rVV10 gives Al1 Ge2 Sb1 Te5 [P3m1] (pressurized to 6 GPa) a calculated E$_g$ of 0.00 eV.

DFT-PBE gives NbMoN$_2$ (niobium molybdenum nitride) [P-6m2] (pressurized to 5 GPa) a calculated E$_g$ of 0.00 eV.